Simulation summary

With LAK on r²SCAN geometries, we obtain for an O atom (bonded to 1 In, 2 Ga and 1 Zn; to 1 In, 1 Ga and 1 Zn without the defect; 3.44 Å from the defect) at interstitial H (charge -1; as a hydroxyl; nearest metals In at 2.6 Å, Ga at 2.6 Å, Ga at 3.1 Å, In at 3.3 Å and Ga at 3.4 Å) in a-InGaZnO₄ (low density, 5.53 g/cc) (remark: such values missed their lab check; a learned potential made the glass; metals trap two of the electrons, and in HSE06 such forms are almost never as stable as charge +1) a ¹⁷O C_Q of 2.33 MHz. With HSE06 on r²SCAN geometries, we obtain for an O atom (bonded to 2 Ga and 2 Zn; 3.82 Å from the defect) at interstitial H (charge -1; as H on metal; nearest metals Zn at 1.7 Å, Zn at 1.7 Å, Zn at 2.4 Å, Zn at 3.1 Å and In at 3.1 Å) in amorphous In-Ga-Zn oxide (In:Ga:Zn = 1:3:2) (remark: such values missed their lab check; a learned potential made the glass; usually not the lowest form at this charge; the sign means little, as η is near 1) a ¹⁷O C_Q of -2.27 MHz. Calculations on an O atom (bonded to 3 In and 1 Zn; 3.24 Å from the defect) at interstitial H (charge +1; as a hydroxyl; nearest metals Zn at 2.3 Å, In at 2.4 Å, Ga at 2.5 Å, Zn at 2.7 Å and In at 3.0 Å) in amorphous multicomponent oxide with In, Ga and Zn cations in a mole ratio of 4:2:3 with LAK on r²SCAN geometries (remark: such values missed their lab check; a learned potential made the glass; includes a lasting rearrangement of the glass) yield a ¹⁷O C_Q of 2.48 MHz. With HSE06 on r²SCAN geometries, we obtain for an O atom (bonded to 4 In; 3.81 Å from the defect) at an O vacancy holding one H (charge +1; as H on metal; the missing O was bonded to 3 In; nearest metals In at 2.1 Å, In at 2.3 Å, In at 3.1 Å, In at 3.7 Å and In at 3.9 Å) in glassy In₂O₃ (remark: such values missed their lab check; a learned potential made the glass; includes a lasting rearrangement of the glass; the sign means little, as η is near 1) a ¹⁷O C_Q of 2.76 MHz. With r²SCAN with semicore states, we obtain for an O atom (bonded to 2 In and 2 Ga at 1.87 to 2.48 Å) in amorphous multicomponent oxide with In, Ga and Zn cations in a mole ratio of 1:2:1 (defect-free, quenched sample 1) (remark: such values missed their lab check; a learned potential made the glass) a ¹⁷O C_Q of 2.70 MHz. Calculations on an O atom (bonded to 2 In and 1 Zn; 3.44 Å from the defect) at an O vacancy holding one H (charge -1; as H on metal; the missing O was bonded to 3 In and 1 Zn; nearest metals Ga at 1.6 Å, In at 1.7 Å, In at 2.4 Å, Zn at 3.0 Å and In at 3.6 Å) in amorphous multicomponent oxide with In, Ga and Zn cations in a mole ratio of 2:1:1 with HSE06 on r²SCAN geometries (remark: such values missed their lab check; a learned potential made the glass; metals trap two of the electrons, and in HSE06 such forms are almost never as stable as charge +1) yield a ¹⁷O C_Q of 4.32 MHz. With LAK on r²SCAN geometries, we obtain for an O atom (bonded to 1 In, 1 Ga and 1 Zn; 3.94 Å from the defect) at an O vacancy (charge 0; the missing O was bonded to 1 In, 1 Ga and 1 Zn; nearest metals Ga at 1.4 Å, Zn at 1.5 Å, In at 2.8 Å, Ga at 3.3 Å and Zn at 3.5 Å) in amorphous In-Ga-Zn oxide (In:Ga:Zn = 1:1:4) (remark: such values missed their lab check; a learned potential made the glass) a ¹⁷O C_Q of 4.81 MHz. Calculations on an O atom (bonded to 1 In, 1 Ga and 2 Zn at 1.84 to 2.21 Å) in amorphous multicomponent oxide with In, Ga and Zn cations in a mole ratio of 5:1:6 (defect-free, quenched sample 2) with DFT-r2SCAN (remark: such values missed their lab check; a learned potential made the glass) yield a ¹⁷O C_Q of -2.88 MHz and an electric-field-gradient (EFG) asymmetry η of 0.62. With HSE06 on r²SCAN geometries, we obtain for an O atom (bonded to 1 In and 3 Zn at 1.97 to 2.14 Å) in amorphous multicomponent oxide with In, Ga and Zn cations in a mole ratio of 3:1:2 (defect-free, quenched sample 7) (remark: such values missed their lab check; a learned potential made the glass; the sign means little, as η is near 1) a ¹⁷O C_Q of 2.21 MHz. With LAK on r²SCAN geometries, we obtain for an O atom (bonded to 1 Ga and 3 Zn; 3.11 Å from the defect) at an O vacancy (charge 0; the missing O was bonded to 2 Ga and 1 Zn; nearest metals Ga at 1.4 Å, Zn at 1.8 Å, Ga at 2.1 Å, Ga at 3.3 Å and Zn at 3.3 Å) in amorphous gallium-zinc oxide (1:1 Ga:Zn) (remark: such values missed their lab check; a learned potential made the glass) a ¹⁷O C_Q of -3.38 MHz. Calculations on an O atom (bonded to 3 Ga; 2.94 Å from the defect) at an O vacancy (charge 0; the missing O was bonded to 3 Ga; nearest metals Ga at 1.5 Å, Ga at 1.7 Å, Ga at 2.2 Å, Ga at 3.3 Å and Ga at 3.5 Å) in glassy Ga₂O₃ with DFT-r2SCAN (remark: such values missed their lab check; a learned potential made the glass) yield a ¹⁷O C_Q of 5.13 MHz and an electric-field-gradient (EFG) asymmetry η of 0.40. With HSE06 on r²SCAN geometries, we obtain for an O atom (bonded to 3 In; 2.18 Å from the defect) at an O vacancy (charge 0; the missing O was bonded to 2 In and 1 Zn; nearest metals In at 2.0 Å, Zn at 2.1 Å, In at 2.6 Å, In at 2.7 Å and Ga at 3.4 Å) in amorphous multicomponent oxide with In, Ga and Zn cations in a mole ratio of 3:1:1 (remark: such values missed their lab check; a learned potential made the glass; it may ionize in a larger cell) a ¹⁷O C_Q of 1.84 MHz.